{"compound": "tetragonal AgCd2GaSe4", "space_group": "I-42m, tetragonal", "method": "r2SCAN meta-GGA", "remark": "doubtful", "static k value": 10.4}